Calculated properties

ωB97M-V//r²SCAN+rVV10 run on α-cristobalite SiO2(101) with 4.9 Q3 silanols (single Si-OH) per nm², reaction O-H* + ZrCp(NMe2)3 → O-Zr(C5H5)(NMe2)2* + HNMe2 (first ligand exchange), 1.63 nm² cell (remark: not checked against measurements) finished: adsorption energy before reaction (negative if bound) = -1.11 eV, overall reaction energy, from separated reactants to separated products = -1.62 eV, E_rxn at the most stable site found (separated products vs. separated reactants) = -1.87 eV, reaction energy excluding product desorption (separated reactants to adsorbed products) = -1.60 eV, desorption energy of the gaseous product = -0.02 eV
HSE06-D3(BJ)//r²SCAN+rVV10 with a ωB97M-V cluster correction run on hydrogen-terminated silicon (111) with one Si-H bond per top-layer atom, etch step (*Si)GeH2Cl + HF(g) → *SiH + GeH2ClF(g) (HF breaking the last Ge-Si back bond), 1.15 nm² cell (remark: not checked against measurements) finished: reactant adsorption energy (negative if bound) = -0.27 eV, energy of the separated products relative to the separated reactants = 0.02 eV, final-state energy relative to the separated reactants (products still adsorbed) = -0.20 eV, desorption energy of the gas-phase product = 0.23 eV